PET-MAD-S 1.6+D3(BJ) (machine-learned potential) predicts that Ta3Nb3As3Sb2P (space group C2) (-2.25% biaxial strain in the (001) plane) (remark: without LO-TO splitting) has a top zone-centre optical mode of 352 cm^-1.

HSE gives V2NP (space group P63/mmc) (remark: without LO-TO splitting) a top zone-centre optical mode of 591 cm^-1.

HSE gives GaAl2CuLa (space group I4mm, no. 107) (-1.5% equibiaxial strain in (001)) (remark: without LO-TO splitting) a top zone-centre optical mode of 285 cm^-1.

r²SCAN predicts that SnSi3 (space group P-4m2) (at 2 GPa) (remark: without LO-TO splitting) has a top zone-centre optical mode of 474 cm^-1.

GGA-PBEsol predicts that Li2GeSe3 (space group Imm2) (+1% biaxial strain in the (001) plane) (remark: without LO-TO splitting) has a top zone-centre optical mode of 361 cm^-1.

PET-MAD-S 1.6 (machine-learned potential) gives CoRhMo2 (space group Pmmm, no. 47) ([001] axis strained uniaxially by +1.2%) (remark: without LO-TO splitting) a top zone-centre optical mode of 238 cm^-1.

GGA-PBEsol gives AlTlCu2Te4 (space group I-42m, no. 121) (remark: without LO-TO splitting) a top zone-centre optical mode of 325 cm^-1.

SevenNet-l3i5 (machine-learned potential) predicts that PtSnO4 (space group I4_1md, no. 109) (remark: without LO-TO splitting) has a top zone-centre optical mode of 725 cm^-1.

PET-OMat-S (machine-learned potential) gives LiNa2SbSe4 (space group I-4, no. 82) (remark: without LO-TO splitting) a top zone-centre optical mode of 371 cm^-1.

GGA-PBEsol gives Au2PSe4 (space group I-42m, no. 121) (remark: without LO-TO splitting) a top zone-centre optical mode of 370 cm^-1.

r2SCAN+D3(BJ) predicts that C2Cl4S2 (space group P21/c) (at 3 GPa) (remark: without LO-TO splitting) has a top zone-centre optical mode of 847 cm^-1.

r²SCAN predicts that TlTeS (space group P1, no. 1) (+2.25% equibiaxial strain in (001)) (remark: without LO-TO splitting) has a top zone-centre optical mode of 333 cm^-1.